First-principles data

Ba3BPO7 in P63mc was studied in PBE, where its mean electron effective mass equals 0.60 electron masses.
Within PBE0@PBE, boron monoarsenide in P6̄m2 is found to have a theoretical band gap of 1.49 eV. In the lab, BAs (zincblende, F-43m) shows a band gap of 1.82 eV.
Co₂Hf in Fd3̄m was studied in PBEsol (remark: doubtful), where its net magnetic moment equals 0.14 μB per atom.
Within PBEsol, LuInGa2O6 in P-3m1 is found to have a shear modulus (Hill average) of 77.64 GPa, a Young's modulus (Hill average) of 204.3 GPa, an elastic constant C11 of 273.2 GPa, an elastic constant C12 of 138.6 GPa, an elastic constant C13 of 142.7 GPa and an elastic constant C33 of 269.4 GPa.
Cu₂HP in P6̄m2 (at 6 GPa) was studied in AM05, where its density of states within about 0.2 eV of the Fermi level equals 0.340 states/eV per atom and its mean Fermi velocity equals 6.752 10⁵ m/s.
Within PBEsol, Fe2Rh3In in P-3m1 (+0.5% biaxial strain in the (11-20) plane) is found to have a volume of 14.2 Å³ per atom.
Within r2SCAN, thortveitite-type cadmium pyrovanadate (-3.6% biaxial strain in the (001) plane) is found to have a theoretical smallest direct gap of 2.798 eV.
BiBrCuMg in P4/mmm was studied in LDA, where its volume equals 22.8 Å³ per atom.
A two-dimensional crystal of S₇SeSn₂Ti₂ (+3.2% uniaxial strain along a shortest lattice vector) was studied in PBE, where its density of states within about 0.2 eV of the Fermi level equals 0.149 states/eV per atom.
B₂Os₂Th in Fddd (+1% biaxial strain in the (010) plane) was studied in SevenNet-l3i5 (machine-learned potential), where its volume equals 15.5 Å³ per atom.
Within LDA, SeSnTe in P6₃mc (at 0.5 GPa) is found to have a volume of 26.4 Å³ per atom.
Within WC, a two-dimensional crystal of titanous fluoride (-2% biaxial strain in its plane) is found to have a density of states within about 0.2 eV of the Fermi level of 1.024 states/eV per atom, a spin polarisation near the Fermi level of 100 % and a largest spin moment on one atom of 0.708 μB.
AlGa₃P₄ in R3m (at 6 GPa) was studied in PBE, where its change in volume equals -6.411 %.
RbGa3 in I-4m2 (-1.2% biaxial strain in the (100) plane) was studied in HSE06@PBE (remark: doubtful: the k-points may have missed a band edge, or a crossing of bands), where its theoretical band gap equals 0.51 eV.
Hg2ZnTe3 in Imm2 (+1.5% biaxial strain in the (010) plane, other dimensions held) was studied in PET-OMAD-S+D3(BJ) (machine-learned potential), where its lowest optical phonon at the zone centre (negative if imaginary) equals 18.47 cm⁻¹.
Within MACE-MPA-0 (machine-learned potential), N₄NbTa₂Zr in P2/m is found to have a formation energy of -1.14 eV per atom.